First-principles data

According to r2SCAN, the neutral tin self-interstitial in tetragonal SrMnSn (P4/nmm) (supercell of 24 atoms) has a largest atomic shift in the host crystal of 1.119 angstrom. According to r2SCAN, neutral antisite tin on the tellurium sublattice (5-fold site) in monoclinic Cs2PbSn2Te4 (C2/m) (27-atom cell, chemical potentials of the pure elements) has a defect formation energy of 2.5 eV. At the MACE-MPA-0+D3(BJ) (machine-learned potential) level, monoclinic Ge3AsP2 (C2/m) shows a shear modulus (VRH average) of 28.34 GPa, a polycrystalline Young's modulus (Hill) of 70.84 GPa and a Poisson's ratio (Voigt–Reuss–Hill average) of 0.250. At the MACE-MPA-0 (machine-learned potential) level, tin incorporated on the arsenic sublattice in tetragonal B3As2Sb (I-4m2) (1-in-10 replacement) shows a substitutional energy of 1.3 eV. At the optB88-vdW level, a neutral cadmium-site vacancy (site 2 of 2) in orthorhombic CdO (cadmium oxide) (Pmmn) (supercell of 24 atoms) shows a net μ_spin per cell of 2 μB and a maximum atom-resolved spin moment of 0.392 μB. According to r2SCAN, a (001)-oriented monoclinic Au2Ag3 surface (C2/m) (9.1 Å thick) has an E_surf of 1.1 J/m^2. At the MVS level, trigonal K3NaFe2O8 (P-3m1) shows a maximum atom-resolved spin moment of 1.572 μB. According to mTASK, copper incorporated on the mercury sublattice in orthorhombic RbHg2F5 (Immm) (1-in-10 replacement) has a net μ_spin per cell of 1 μB and a maximum atom-resolved spin moment of 0.782 μB. At the GAM level, an atomically thin sheet of rhombohedral ordered Hf0.25Zr0.75Se2 (R-3m) (1 ML) shows a reciprocal of the direction-averaged inverse hole effective mass of 0.188 m_e. According to PBEsol, Cu8Te3SeS4 (P1) has a theoretical density of 5.973 g/cm^3, a mean nearest-neighbor separation of 2.294 angstrom, a cell length a of 5.304 angstrom, a b lattice parameter of 7.722 angstrom, a unit-cell parameter c of 8.768 angstrom and a mean bond length at the Te site for 4-fold coordination of 2.549 angstrom. At the HSE06 level, zirconium incorporated on the scandium sublattice (site 3 of 3) in orthorhombic ordered Sc0.75In0.25N (Cmmm) (1-in-12 replacement) shows a theoretical largest eigenvalue gap in the neighborhood of the Fermi level of 1.581 eV and a theoretical gap between the highest occupied and lowest unoccupied levels of 0.000 eV. According to r2SCAN+D3(BJ)-ATM, trigonal Ti2Mo2S7Te (P3m1) has a density of electronic states g(E) within roughly 0.4 eV on either side of the Fermi level of 0.298 states/eV per atom, a DOS spin polarization near EF of 24.60 % and a maximum atom-resolved spin moment of 0.518 μB.